Calculated properties

| formula | case | functional | remark | ΔBE(Hf 4f7/2) vs. the substrate peak [eV] | initial-state contribution to the Hf 4f7/2 core-level shift relative to the substrate peak [eV] | final-state contribution to the Hf 4f7/2 core-level shift relative to the substrate peak [eV] |
|---|---|---|---|---|---|---|
| aminated (001) surface of monoclinic HfO2 with 3.8 bridging NH2 and 3.8 bridging OH groups per nm² | surface Hf atom (bonded to 5 O and N, and to N of the adsorbate; 1.2 Å below the adsorbate-free surface's top heavy atom) beside reacted Sn(NMe2)4 (turned into C8H25N4Sn (with H from the slab, on Hf and N)), coverage 0.95 per nm² | r2SCAN ΔSCF on r2SCAN+rVV10 geometries | its lab check passed, but had no case like this; the surface is metastable, as it has a lower form; other products may be lower; less sure for a transition metal in a compound | -0.05 | -0.04 | -0.01 |